Computed values

We ran PBEsol on Si: the Si(001) surface with 1 Al and 2 O added, structure 2e0b5e and found that its energy relative to the starting structure is 0.24 eV.